Computed values

thermal-mode ALD of Mo5Si3, step 1 MoCl4, step 2 SiH3N(CH3)2, on the Si-terminated Mo5Si3(110) growth surface (doses: 10 Pa for 2 s then 100 Pa for 10 s, with 5 s purges) was studied in a mean-field microkinetic model on RPBE//rev-vdW-DF2 (worse than guessing on published processes) (remark: this model missed its lab check; some by-products' volatility is assumed; saturation is unsure, as dense layers rebuild the surface; no growth of Mo5Si3, with solid SiC favoured; that may be false, as this functional puts deposition too far uphill), where its net growth per cycle (GPC) of Mo at 200 °C equals 0.00 atoms/nm² and its net growth per cycle (GPC) of Si at 200 °C equals 0.00 atoms/nm².
Within a mean-field microkinetic model on rev-vdW-DF2 (worse than guessing on published processes), MoSi2 deposited by thermal ALD (Mo(PF3)6 pulse, then SiCl4 pulse, then H2 pulse) on Mo/Si-terminated tetragonal MoSi2(110) (doses: 10 Pa for 2 s then 100 Pa for 10 s then 100 Pa for 10 s, with 5 s purges) (remark: this model missed its lab check; some by-products' volatility is assumed; no growth of MoSi2; that may be false, as this functional puts deposition too far uphill) is found to have a net growth per cycle (GPC) of Mo at 400 °C of 0.00 atoms/nm² and a net growth per cycle (GPC) of Si at 400 °C of 0.00 atoms/nm².